Simulation summary

Calculations on the Al-vacancy pair (AlTi–VO) in anatase TiO$_2$ [I4$_1$/amd] (charge +2, spin 1/2, about C1 symmetry, nucleus: O with 3 Ti at 1.92 to 2.00 Å, 2.73 Å from the atom with the most spin) with HSE06 (remark: the defect's images may have set the spin's place) yield an integrated p spin density inside the atomic PAW sphere of 0.030 electrons.